Calculated properties

- Cu3Mg2CdAs4 (P-42m): RPBE DOS near EF (about ±0.2 eV) 0.520 states/eV per atom